Simulation summary

With r2SCAN meta-GGA, we obtain for KHI2 (I4/mcm) a mean electronic dielectric constant ε_∞ of 3.325, a static refractive index n(0) averaged over directions of 1.823 and a refractive index difference n_e − n_o of -0.267. Calculations on KMg2Cd2P3 (R-3m) with DFT-LDA yield a computed minimum direct energy gap of 0.628 eV. Calculations on Ag5AuCu2 (I4/mmm) with DFT (PBEsol) yield a DOS within ~0.2 eV of E_F of 0.278 states/eV per atom, a Hill-averaged shear modulus G_H of 43.21 GPa, a Hill-averaged Young's modulus of 117.1 GPa, an elastic stiffness constant C11 of 210.3 GPa, an elastic stiffness constant C12 of 76.62 GPa and an elastic stiffness constant C13 of 117.7 GPa. With HSE06 hybrid DFT, we obtain for Bi2O2Se (I4/mmm) (remark: without LO-TO splitting) a highest-frequency Γ mode without LO–TO splitting of 438 cm^-1. Calculations on MgGaPO (Pca2_1) with DFT (PBEsol) yield an ε_s of 11.8. Calculations on rocksalt LaO (-3% biaxial strain parallel to (001)) with CHGNet 0.3.0 (machine-learned potential) yield a volume of 17.0 Å³/atom. With LAK, we obtain for ordered Al0.5Ga1.5NAs (P3m1) a DOS within ~0.2 eV of E_F of 0.060 states/eV per atom. Calculations on CdZn5O6 (P3m1) with r2SCAN+D3(BJ)+SOC yield a computed minimum direct energy gap of 0.591 eV. Calculations on FeNiPt8 (P2/m) with PET-OMat-S (machine-learned potential) yield a Hill-averaged shear modulus G_H of 66.05 GPa, a Hill-averaged Young's modulus of 179.3 GPa, a max. Γ phonon freq. (computed cell) of 263.7 cm^-1, an enthalpy of mixing ΔH_mix from the R-3m end members FePt4 and NiPt4 of -16.16 meV per atom, a Voigt-Reuss-Hill Poisson ratio ν_VRH of 0.358 and a polycrystalline longitudinal elastic wave velocity v_l of 3.995 km/s. With DFT (PBEsol), we obtain for V2Ni3 (I4/mmm) an E_f of -0.19 eV/atom. With PET-MAD-S 1.6 (machine-learned potential), we obtain for Ca3NBi (P6_3/mmc) an E_f of -1.16 eV/atom. With MACE-MPA-0 (machine-learned potential), we obtain for MgZrIrCo (F-43m) (+3% biaxial strain parallel to (110)) an E_strain of 19.23 meV per atom and a mean in-plane stress σ_∥ (positive = tensile) of 6.000 GPa. With DFT (PBEsol), we obtain for Nb3Mo5 (P4mm) a Hill-averaged shear modulus G_H of 96.63 GPa, a Hill-averaged Young's modulus of 255.9 GPa, an elastic stiffness constant C11 of 430.6 GPa, an elastic stiffness constant C12 of 147.7 GPa, an elastic stiffness constant C13 of 154.1 GPa and an elastic stiffness constant C33 of 407.7 GPa. With r2SCAN meta-GGA, we obtain for Fr4Au4SeS3 (Imm2) a mean electronic dielectric constant ε_∞ of 4.185 and a static refractive index n(0) averaged over directions of 2.046. Calculations on InGaSb2 (P3m1) with PET-OMAD-S (machine-learned potential) yield an elastic stiffness constant C44 of 18.65 GPa, a Voigt-Reuss-Hill Poisson ratio ν_VRH of 0.291, a hardness (Vickers, empirical estimate) of 3.195 GPa, a polycrystalline longitudinal elastic wave velocity v_l of 3.573 km/s, an isotropic aggregate V_S of 1.938 km/s and a Debye temperature (elastic) of 203.8 K. Calculations on ordered Ta0.5Nb0.5SiAs (P4mm) with r2SCAN meta-GGA yield a ρ × λ parallel to the c axis of 45.02 10⁻¹⁶ Ω m².